Calculations on MgAl2O4 spinel [Fd-3m] with DFT (r2SCAN) yield an E_ST(h⁺) of 0.67 eV and a self-trapped hole level depth of 2.09 eV.
Calculations on NaLiAl2O4 [R-3m] with DFT (r2SCAN) yield an E_ST(h⁺) of 0.80 eV and a self-trapped hole level depth of 2.30 eV.
With r2SCAN+rVV10, we obtain for fluorite-type SrF2 an E_ST(h⁺) of 1.63 eV and a self-trapped hole level depth of 4.42 eV.
Calculations on NaScO2 [P63/mmc, no. 194] with DFT (r2SCAN) yield an E_ST(h⁺) of 0.34 eV and a self-trapped hole level depth of 1.21 eV.
With DFT (r2SCAN), we obtain for calcite-type ScBO3 [R-3c, no. 167] an E_ST(h⁺) of 0.74 eV and a self-trapped hole level depth of 2.01 eV.
Calculations on CaGeCl4 [C2/m, no. 12] with r2SCAN+rVV10 yield an E_ST(h⁺) of 1.07 eV and a self-trapped hole level depth of 2.52 eV.
With DFT (r2SCAN), we obtain for Na4MoO5 [P-1] an E_ST(h⁺) of 1.04 eV and a self-trapped hole level depth of 2.45 eV.
Calculations on Na2CdCl4 [Pbam, no. 55] with DFT (r2SCAN) yield an E_ST(h⁺) of 0.83 eV, a self-trapped hole level depth of 2.71 eV and a hole polaron migration barrier of 0.17 eV.